DFT-PBEsol run on Pd (space group Fm-3m), at 2 GPa finished: incompressibility = 214 GPa [experimental value: Pd (fcc, Fm-3m) at ambient pressure: bulk modulus 187 GPa]